DFT results

tetragonal Zr2La2O5Te2 (space group I4/mmm, no. 139), neutral O monovacancy (V_O) (2-fold site), 33-atom supercell, elemental reference states / r2SCAN+D3(BJ)-ATM / E_f 6.7 eV
U3Si (space group I4/mcm), Ge substituting for Si, 12.5% Ge / GGA-PBEsol / near-Fermi-level density of states (DOS, window half-width ≈ 0.4 eV) 2.178 states/eV per atom
monoclinic La6Mg4BC (space group C2/m, no. 12) / r²SCAN / ΔEf -0.1 eV/atom
monoclinic Zr5C3Sn2 (space group C2/m, no. 12) / BEEF-vdW / near-Fermi-level density of states (DOS, window half-width ≈ 0.4 eV) 0.309 states/eV per atom